Relaxed structures from a DFT study of these cases:
- SiH3Cl adsorbed on Si0.5Ge0.5(100)-(2×1), with one Cl on each dimer atom
- the reaction Cl* + SiH3Cl → H* + SiH2Cl2 on Si0.5Ge0.5(100)-(2×1), with one Cl on each dimer atom
- the reaction SiH3Cl → SiH3* + Cl* (opening one of the surface's Si-Ge bonds) on Si0.5Ge0.5(100)-(2×1), with one Cl on each dimer atom

They can include metastable forms and reference structures, such as a clean host or a free molecule. Learned potentials proposed many of the starting structures, and made any amorphous part.

A slab (Cl9Ge28H19Si29), relaxed in r2SCAN+rVV10 with the first 32 atoms held:
85
Lattice="11.0667 0 0 0 11.0667 0 0 0 30" pbc="T T F"
H 3.596 0.844 6.008
H 9.13 0.837 6.006
H 4.704 1.918 6.013
H 10.255 1.961 6.027
H 0.814 3.578 6.035
H 6.37 3.603 6.013
H 1.926 4.693 6.019
H 7.489 4.716 6.039
H 9.122 6.337 6.039
H 3.593 6.368 6
H 4.722 7.494 6.027
H 10.248 7.492 6.04
H 0.82 9.111 6.042
H 6.348 9.117 6.04
H 1.931 10.231 6.012
H 7.464 10.232 6.009
Ge 2.767 0 6.954
Ge 8.3 0 6.954
Si 0 2.767 6.954
Ge 5.533 2.767 6.954
Ge 2.767 5.533 6.954
Si 8.3 5.533 6.954
Si 0 8.3 6.954
Si 5.533 8.3 6.954
Si 1.383 1.383 8.337
Ge 6.917 1.383 8.337
Si 4.15 4.15 8.337
Ge 9.683 4.15 8.337
Si 1.383 6.917 8.337
Si 6.917 6.917 8.337
Ge 4.15 9.683 8.337
Ge 9.683 9.683 8.337
Si 2.725 2.805 9.668
Si 0.047 5.513 9.697
Ge 5.536 5.533 9.717
Ge 2.753 8.28 9.735
Si 8.258 8.301 9.682
Si 5.546 11.048 9.709
Ge 0.001 0.044 9.757
Ge 8.331 2.743 9.779
Ge 4.114 1.383 10.986
Ge 9.66 6.897 10.987
Si 1.366 4.126 11.121
Si 6.937 4.162 11.06
Si 1.401 9.701 11.059
Si 9.715 1.401 11.215
Ge 4.162 6.922 11.208
Ge 6.904 9.665 11.156
Ge 5.537 2.774 12.367
Si 8.281 5.538 12.373
Ge 11.055 8.32 12.364
Si 2.77 11.056 12.374
Si 0.034 2.767 12.566
Ge 2.728 5.492 12.591
Si 5.536 8.307 12.628
Ge 8.337 11.062 12.611
Si 1.435 1.296 13.822
Si 6.967 6.844 13.841
Si 4.104 9.769 13.847
Ge 6.833 1.415 13.926
Ge 4.219 4.098 13.933
Ge 9.653 4.229 13.864
Ge 1.295 6.965 13.92
Si 9.774 9.63 13.889
Si 5.016 0.445 15.13
Ge 3.27 2.181 15.111
Ge 7.761 3.323 15.133
Si 6.039 5.094 15.123
Si 10.545 6.04 15.148
Ge 8.808 7.782 15.076
Ge 2.247 8.882 15.092
Si 0.478 10.611 15.078
Cl 11.031 0.076 16.986
Cl 5.555 5.626 17.039
Cl 5.505 11.005 17.049
Cl 2.711 2.686 17.138
Cl 10.998 5.55 17.082
Cl 8.222 8.337 17.084
Cl 2.767 8.397 17.136
Cl 8.275 2.836 17.175
H 0.078 8.529 18.854
Cl 9.148 10.258 20.031
H 9.372 7.374 20.051
Si 10.281 8.54 20.052
H 0.036 8.55 21.28

A slab (Cl9Ge28H19Si29), relaxed in r2SCAN+rVV10 with the first 32 atoms held:
85
Lattice="11.0667 0 0 0 11.0667 0 0 0 30" pbc="T T F"
H 3.596 0.844 6.008
H 9.13 0.837 6.006
H 4.704 1.918 6.013
H 10.255 1.961 6.027
H 0.814 3.578 6.035
H 6.37 3.603 6.013
H 1.926 4.693 6.019
H 7.489 4.716 6.039
H 9.122 6.337 6.039
H 3.593 6.368 6
H 4.722 7.494 6.027
H 10.248 7.492 6.04
H 0.82 9.111 6.042
H 6.348 9.117 6.04
H 1.931 10.231 6.012
H 7.464 10.232 6.009
Ge 2.767 0 6.954
Ge 8.3 0 6.954
Si 0 2.767 6.954
Ge 5.533 2.767 6.954
Ge 2.767 5.533 6.954
Si 8.3 5.533 6.954
Si 0 8.3 6.954
Si 5.533 8.3 6.954
Si 1.383 1.383 8.337
Ge 6.917 1.383 8.337
Si 4.15 4.15 8.337
Ge 9.683 4.15 8.337
Si 1.383 6.917 8.337
Si 6.917 6.917 8.337
Ge 4.15 9.683 8.337
Ge 9.683 9.683 8.337
Si 2.725 2.805 9.668
Si 0.047 5.513 9.697
Ge 5.536 5.533 9.718
Ge 2.752 8.28 9.735
Si 8.259 8.301 9.682
Si 5.546 11.048 9.708
Ge 0.002 0.043 9.758
Ge 8.331 2.743 9.778
Ge 4.114 1.382 10.986
Ge 9.661 6.896 10.987
Si 1.367 4.128 11.121
Si 6.937 4.162 11.06
Si 1.401 9.701 11.06
Si 9.715 1.402 11.215
Ge 4.161 6.922 11.209
Ge 6.903 9.665 11.155
Ge 5.537 2.773 12.367
Si 8.282 5.537 12.372
Ge 11.056 8.319 12.365
Si 2.772 11.055 12.376
Si 0.035 2.769 12.565
Ge 2.728 5.493 12.595
Si 5.534 8.308 12.628
Ge 8.335 11.062 12.609
Si 1.435 1.298 13.819
Si 6.967 6.844 13.836
Ge 6.832 1.415 13.926
Ge 4.22 4.097 13.933
Ge 9.653 4.228 13.865
Ge 1.293 6.964 13.926
Si 9.772 9.631 13.887
Si 4.103 9.768 13.853
Si 5.016 0.446 15.133
Ge 3.269 2.181 15.111
Ge 7.761 3.321 15.133
Si 6.042 5.094 15.118
Ge 8.806 7.784 15.074
Ge 2.241 8.886 15.096
Si 0.475 10.615 15.073
Si 10.54 6.041 15.151
Cl 11.026 0.089 16.978
Cl 5.562 5.635 17.031
Cl 2.71 2.69 17.137
Cl 10.981 5.559 17.089
Cl 8.218 8.337 17.082
Cl 2.741 8.411 17.148
Cl 5.507 11.008 17.053
Cl 8.268 2.835 17.177
H 11.016 8.697 19.034
Cl 8.945 10.534 19.884
H 9.156 7.67 20.215
Si 10.068 8.831 20.16
H 10.8 8.972 21.436

A slab (Cl9Ge28H19Si29), relaxed in r2SCAN+rVV10 with the first 32 atoms held:
85
Lattice="11.0667 0 0 0 11.0667 0 0 0 30" pbc="T T F"
H 3.596 0.844 6.008
H 9.13 0.837 6.006
H 4.704 1.918 6.013
H 10.255 1.961 6.027
H 0.814 3.578 6.035
H 6.37 3.603 6.013
H 1.926 4.693 6.019
H 7.489 4.716 6.039
H 9.122 6.337 6.039
H 3.593 6.368 6
H 4.722 7.494 6.027
H 10.248 7.492 6.04
H 0.82 9.111 6.042
H 6.348 9.117 6.04
H 1.931 10.231 6.012
H 7.464 10.232 6.009
Ge 2.767 0 6.954
Ge 8.3 0 6.954
Si 0 2.767 6.954
Ge 5.533 2.767 6.954
Ge 2.767 5.533 6.954
Si 8.3 5.533 6.954
Si 0 8.3 6.954
Si 5.533 8.3 6.954
Si 1.383 1.383 8.337
Ge 6.917 1.383 8.337
Si 4.15 4.15 8.337
Ge 9.683 4.15 8.337
Si 1.383 6.917 8.337
Si 6.917 6.917 8.337
Ge 4.15 9.683 8.337
Ge 9.683 9.683 8.337
Si 2.725 2.805 9.667
Si 0.046 5.514 9.698
Ge 5.537 5.533 9.717
Ge 2.752 8.281 9.736
Si 8.259 8.301 9.681
Si 5.546 11.048 9.71
Ge 0.001 0.044 9.757
Ge 8.331 2.743 9.78
Ge 4.114 1.384 10.986
Ge 9.659 6.898 10.988
Si 1.366 4.125 11.12
Si 6.936 4.163 11.061
Si 1.399 9.702 11.06
Si 9.714 1.4 11.216
Ge 4.163 6.922 11.208
Ge 6.906 9.664 11.156
Ge 5.537 2.774 12.368
Si 8.279 5.54 12.375
Ge 11.053 8.322 12.366
Si 2.769 11.058 12.374
Si 0.034 2.765 12.566
Ge 2.729 5.49 12.589
Si 5.538 8.306 12.628
Ge 8.338 11.06 12.615
Si 1.434 1.296 13.825
Si 6.968 6.844 13.848
Si 4.105 9.769 13.842
Ge 6.833 1.415 13.926
Ge 4.218 4.098 13.934
Ge 9.653 4.228 13.861
Ge 1.293 6.961 13.915
Si 9.773 9.627 13.899
Si 5.013 0.445 15.128
Ge 3.269 2.183 15.114
Ge 7.76 3.325 15.131
Si 6.036 5.094 15.127
Ge 8.813 7.776 15.089
Ge 2.253 8.875 15.085
Si 0.486 10.603 15.08
Si 10.551 6.032 15.15
Cl 11.064 0.065 16.999
Cl 5.547 5.619 17.043
Cl 5.497 11 17.048
Cl 2.718 2.689 17.142
Cl 11.031 5.526 17.07
Cl 8.231 8.317 17.102
Cl 2.795 8.371 17.119
Cl 8.278 2.841 17.173
H 10.905 8.249 18.741
Si 0.6 8.312 20.004
H 1.484 9.495 20.025
Cl 1.761 6.619 20.153
H 10.745 8.336 21.16

A slab (Cl9Ge28H19Si29), relaxed in r2SCAN+rVV10 with the first 32 atoms held:
85
Lattice="11.0667 0 0 0 11.0667 0 0 0 30" pbc="T T F"
H 3.596 0.844 6.008
H 9.13 0.837 6.006
H 4.704 1.918 6.013
H 10.255 1.961 6.027
H 0.814 3.578 6.035
H 6.37 3.603 6.013
H 1.926 4.693 6.019
H 7.489 4.716 6.039
H 9.122 6.337 6.039
H 3.593 6.368 6
H 4.722 7.494 6.027
H 10.248 7.492 6.04
H 0.82 9.111 6.042
H 6.348 9.117 6.04
H 1.931 10.231 6.012
H 7.464 10.232 6.009
Ge 2.767 0 6.954
Ge 8.3 0 6.954
Si 0 2.767 6.954
Ge 5.533 2.767 6.954
Ge 2.767 5.533 6.954
Si 8.3 5.533 6.954
Si 0 8.3 6.954
Si 5.533 8.3 6.954
Si 1.383 1.383 8.337
Ge 6.917 1.383 8.337
Si 4.15 4.15 8.337
Ge 9.683 4.15 8.337
Si 1.383 6.917 8.337
Si 6.917 6.917 8.337
Ge 4.15 9.683 8.337
Ge 9.683 9.683 8.337
Si 2.725 2.804 9.668
Si 0.046 5.514 9.697
Ge 5.537 5.533 9.718
Ge 2.753 8.281 9.735
Si 8.258 8.301 9.682
Si 5.546 11.047 9.709
Ge 0.001 0.043 9.757
Ge 8.331 2.743 9.779
Ge 4.115 1.382 10.986
Ge 9.66 6.897 10.987
Si 1.365 4.127 11.119
Si 6.939 4.164 11.061
Si 1.4 9.7 11.059
Si 9.713 1.4 11.215
Ge 4.163 6.924 11.208
Ge 6.903 9.665 11.157
Ge 5.54 2.772 12.365
Si 8.28 5.54 12.375
Ge 11.054 8.319 12.366
Si 2.77 11.055 12.374
Si 0.032 2.767 12.563
Ge 2.728 5.494 12.588
Si 5.537 8.307 12.632
Ge 8.335 11.06 12.614
Si 1.432 1.296 13.816
Si 6.969 6.846 13.849
Ge 6.833 1.415 13.93
Ge 4.222 4.101 13.924
Ge 9.653 4.229 13.863
Ge 1.294 6.963 13.921
Si 9.772 9.627 13.892
Si 4.102 9.769 13.85
Si 5.008 0.451 15.129
Ge 3.266 2.189 15.097
Ge 7.762 3.324 15.135
Si 6.038 5.093 15.124
Ge 8.814 7.778 15.089
Ge 2.243 8.882 15.093
Si 0.477 10.611 15.075
Si 10.55 6.033 15.152
Cl 11.042 0.09 16.982
Cl 5.549 5.622 17.04
Cl 2.696 2.726 17.114
Cl 11.011 5.528 17.078
Cl 8.254 8.324 17.107
Cl 2.746 8.4 17.143
Cl 5.473 11.021 17.06
Cl 8.282 2.842 17.176
H 2.348 11.013 19.15
Cl 0.562 2.07 19.972
Si 2.263 0.942 20.238
H 3.434 1.843 20.215
H 2.16 0.267 21.549

A slab (Cl9Ge28H19Si29), relaxed in r2SCAN+rVV10 with the first 32 atoms held:
85
Lattice="11.0667 0 0 0 11.0667 0 0 0 30" pbc="T T F"
H 3.596 0.844 6.008
H 9.13 0.837 6.006
H 4.704 1.918 6.013
H 10.255 1.961 6.027
H 0.814 3.578 6.035
H 6.37 3.603 6.013
H 1.926 4.693 6.019
H 7.489 4.716 6.039
H 9.122 6.337 6.039
H 3.593 6.368 6
H 4.722 7.494 6.027
H 10.248 7.492 6.04
H 0.82 9.111 6.042
H 6.348 9.117 6.04
H 1.931 10.231 6.012
H 7.464 10.232 6.009
Ge 2.767 0 6.954
Ge 8.3 0 6.954
Si 0 2.767 6.954
Ge 5.533 2.767 6.954
Ge 2.767 5.533 6.954
Si 8.3 5.533 6.954
Si 0 8.3 6.954
Si 5.533 8.3 6.954
Si 1.383 1.383 8.337
Ge 6.917 1.383 8.337
Si 4.15 4.15 8.337
Ge 9.683 4.15 8.337
Si 1.383 6.917 8.337
Si 6.917 6.917 8.337
Ge 4.15 9.683 8.337
Ge 9.683 9.683 8.337
Si 2.725 2.805 9.668
Si 0.047 5.513 9.697
Ge 5.537 5.533 9.717
Ge 2.754 8.28 9.735
Si 8.259 8.301 9.682
Si 5.546 11.048 9.71
Ge 0.001 0.044 9.756
Ge 8.331 2.743 9.779
Ge 4.114 1.384 10.987
Ge 9.661 6.897 10.987
Si 1.366 4.126 11.121
Si 6.937 4.163 11.061
Si 1.402 9.702 11.058
Si 9.715 1.401 11.215
Ge 4.163 6.922 11.208
Ge 6.904 9.665 11.156
Ge 5.537 2.775 12.369
Si 8.281 5.539 12.374
Ge 11.057 8.321 12.363
Si 2.768 11.058 12.375
Si 0.034 2.765 12.566
Ge 2.729 5.491 12.59
Si 5.536 8.307 12.628
Ge 8.337 11.061 12.611
Si 1.433 1.296 13.826
Si 6.969 6.845 13.844
Si 4.102 9.768 13.845
Ge 6.832 1.414 13.926
Ge 4.218 4.098 13.936
Ge 9.653 4.227 13.863
Ge 1.295 6.963 13.917
Si 9.774 9.628 13.889
Si 5.015 0.443 15.129
Ge 3.27 2.18 15.114
Ge 7.761 3.322 15.134
Si 6.041 5.094 15.122
Si 10.548 6.036 15.146
Ge 8.815 7.779 15.078
Ge 2.246 8.88 15.09
Si 0.477 10.608 15.08
Cl 11.043 0.065 16.994
Cl 5.566 5.636 17.041
Cl 5.511 10.999 17.046
Cl 2.718 2.686 17.142
Cl 11.002 5.546 17.078
Cl 8.278 8.345 17.097
Cl 2.76 8.397 17.137
Cl 8.268 2.839 17.178
H 5.222 8.342 19.085
H 7.144 7.188 20.025
Cl 7.319 10.076 20.058
Si 6.227 8.337 20.171
H 5.561 8.299 21.489

A slab (Cl9Ge28H19Si29), relaxed in r2SCAN+rVV10 with the first 32 atoms held:
85
Lattice="11.0667 0 0 0 11.0667 0 0 0 30" pbc="T T F"
H 3.596 0.844 6.008
H 9.13 0.837 6.006
H 4.704 1.918 6.013
H 10.255 1.961 6.027
H 0.814 3.578 6.035
H 6.37 3.603 6.013
H 1.926 4.693 6.019
H 7.489 4.716 6.039
H 9.122 6.337 6.039
H 3.593 6.368 6
H 4.722 7.494 6.027
H 10.248 7.492 6.04
H 0.82 9.111 6.042
H 6.348 9.117 6.04
H 1.931 10.231 6.012
H 7.464 10.232 6.009
Ge 2.767 0 6.954
Ge 8.3 0 6.954
Si 0 2.767 6.954
Ge 5.533 2.767 6.954
Ge 2.767 5.533 6.954
Si 8.3 5.533 6.954
Si 0 8.3 6.954
Si 5.533 8.3 6.954
Si 1.383 1.383 8.337
Ge 6.917 1.383 8.337
Si 4.15 4.15 8.337
Ge 9.683 4.15 8.337
Si 1.383 6.917 8.337
Si 6.917 6.917 8.337
Ge 4.15 9.683 8.337
Ge 9.683 9.683 8.337
Si 2.725 2.805 9.667
Si 0.047 5.514 9.697
Ge 5.537 5.533 9.717
Ge 2.753 8.28 9.735
Si 8.258 8.301 9.682
Si 5.547 11.047 9.709
Ge 0.001 0.043 9.756
Ge 8.331 2.743 9.779
Ge 4.114 1.383 10.985
Ge 9.66 6.897 10.986
Si 1.366 4.126 11.12
Si 6.937 4.164 11.061
Si 1.4 9.701 11.057
Si 9.714 1.4 11.215
Ge 4.164 6.923 11.208
Ge 6.904 9.665 11.156
Ge 5.537 2.774 12.366
Si 8.28 5.54 12.373
Ge 11.054 8.321 12.364
Si 2.769 11.055 12.372
Si 0.034 2.767 12.563
Ge 2.728 5.493 12.588
Si 5.538 8.307 12.63
Ge 8.337 11.06 12.613
Si 1.434 1.295 13.817
Si 6.971 6.847 13.846
Si 4.104 9.769 13.845
Ge 6.834 1.416 13.925
Ge 4.219 4.1 13.93
Ge 9.655 4.23 13.859
Ge 1.295 6.965 13.917
Si 9.773 9.628 13.894
Si 5.014 0.447 15.124
Ge 3.268 2.182 15.103
Ge 7.764 3.325 15.13
Si 6.04 5.093 15.118
Si 10.551 6.034 15.148
Ge 8.816 7.779 15.088
Ge 2.246 8.883 15.088
Si 0.479 10.612 15.077
Cl 11.049 0.075 16.991
Cl 5.554 5.621 17.037
Cl 5.494 11.006 17.047
Cl 2.687 2.668 17.129
Cl 11.013 5.525 17.072
Cl 8.256 8.317 17.107
Cl 2.753 8.402 17.137
Cl 8.276 2.849 17.175
H 2.772 5.793 18.777
H 3.952 3.993 19.904
Si 2.827 4.948 19.988
Cl 1.07 3.885 20.115
H 2.949 5.786 21.199

A slab (Cl9Ge28H19Si29), relaxed in r2SCAN+rVV10 with the first 32 atoms held:
85
Lattice="11.0667 0 0 0 11.0667 0 0 0 30" pbc="T T F"
H 3.596 0.844 6.008
H 9.13 0.837 6.005
H 4.705 1.918 6.013
H 10.255 1.961 6.027
H 0.814 3.578 6.035
H 6.37 3.603 6.013
H 1.926 4.693 6.019
H 7.489 4.716 6.039
H 9.122 6.337 6.039
H 3.593 6.367 6
H 4.722 7.495 6.027
H 10.248 7.492 6.04
H 0.82 9.111 6.042
H 6.348 9.117 6.04
H 1.931 10.231 6.012
H 7.464 10.232 6.009
Ge 2.767 0 6.954
Ge 8.3 0 6.954
Si 0 2.767 6.954
Ge 5.533 2.767 6.954
Ge 2.767 5.533 6.954
Si 8.3 5.533 6.954
Si 0 8.3 6.954
Si 5.533 8.3 6.954
Si 1.383 1.383 8.337
Ge 6.917 1.383 8.337
Si 4.15 4.15 8.337
Ge 9.683 4.15 8.337
Si 1.383 6.917 8.337
Si 6.917 6.917 8.337
Ge 4.15 9.683 8.337
Ge 9.683 9.683 8.337
Si 2.726 2.806 9.669
Si 0.048 5.513 9.697
Ge 5.537 5.531 9.718
Ge 2.753 8.277 9.735
Si 8.259 8.303 9.681
Si 5.545 11.05 9.71
Ge 0 0.044 9.756
Ge 8.328 2.743 9.781
Ge 4.116 1.386 10.99
Ge 9.661 6.9 10.982
Si 1.368 4.127 11.121
Si 6.936 4.163 11.066
Si 1.398 9.699 11.055
Si 9.713 1.401 11.215
Ge 4.165 6.921 11.209
Ge 6.904 9.667 11.156
Ge 5.536 2.777 12.379
Si 8.285 5.544 12.368
Ge 11.054 8.321 12.363
Si 2.768 11.053 12.367
Si 0.034 2.766 12.561
Ge 2.732 5.491 12.594
Si 5.538 8.306 12.627
Ge 8.336 11.062 12.616
Si 1.432 1.291 13.814
Si 6.975 6.848 13.842
Si 4.1 9.768 13.841
Ge 6.834 1.418 13.937
Ge 9.653 4.231 13.856
Ge 1.295 6.965 13.916
Si 9.774 9.627 13.892
Ge 4.22 4.102 13.95
Si 5.013 0.438 15.131
Ge 3.26 2.175 15.111
Ge 7.773 3.327 15.142
Si 6.046 5.104 15.129
Si 10.552 6.035 15.145
Ge 8.816 7.78 15.091
Ge 2.245 8.882 15.091
Si 0.477 10.609 15.079
Cl 11.036 0.052 16.995
Cl 5.558 5.719 17.02
Cl 5.507 10.926 17.03
Cl 2.576 2.667 17.111
Cl 11.022 5.548 17.073
Cl 8.279 8.315 17.117
Cl 2.742 8.4 17.139
Cl 8.375 2.845 17.157
H 5.504 2.798 18.054
Si 5.096 2.94 19.464
H 4.121 4.04 19.625
H 4.54 1.668 19.974
Cl 6.776 3.409 20.551
